Calculated properties

* Li-Pr-Sn compound LiPrSn (space group P6_3mc, no. 186): r²SCAN (remark: 4f moments left out) magnetic moment per atom 0.00 μB/atom